Computed values

r²SCAN predicts that Ag4Hg2Sn2S5ClSe2 (P1) (two solute atoms near each other) has a minimum Cl–Cl separation of 5.372 Å.